Computed values

crystal; space group; case; observed; functional; remark; result
SnNa2BeSe4; No. 121; -; -; DFT (r2SCAN); -; CBM effective mass 0.23 mₑ
V3Ti2C4; No. 12; tungsten replacing vanadium (W(V)) (5-fold site), 1-in-9 replacement; -; DFT-PBEsol; -; energy of substitution 0.8 eV
Al2Ga5InN8; No. 115; silicon replacing nitrogen (Si(N)) (next to 1 Al and 3 Ga), 1-in-16 replacement; -; DFT (r2SCAN); doubtful; calculated widest gap in the density of states around E_F 0.547 eV
TiTe; Pnma; (001) surface, 10.0 Å film; -; DFT (r2SCAN); -; mean density of states in a window of roughly ±0.2 eV centred on E_F 0.652 states/eV per atom
AuKTe2; No. 127; -; -; DFT-PBEsol; doubtful; hole conductivity effective mass (directional harmonic mean) 1.091 mₑ
λ-manganese(IV) oxide; -; (001)-oriented surface, 8.0 Å thick layer; MnO2 (β, P42/mnm): electron affinity 5.29 eV (pyrolytic, n-type, high vacuum after heat treatment); DFT (r2SCAN); not the ground state; electron affinity 5.4 eV
Fe8Mn; No. 139; (100)-oriented surface, 8.4 Å thick layer; -; DFT-PBEsol; -; "mean density of states in a window of roughly ±0.2 eV centred on E_F 1.506 states/eV per atom; spin polarization P close to the Fermi level -5.82 %; largest atomic spin magnetic moment 2.833 μB"
Mo3CAs; Cmcm; -; -; hybrid DFT (HSE06); -; calculated E_g 0.0 eV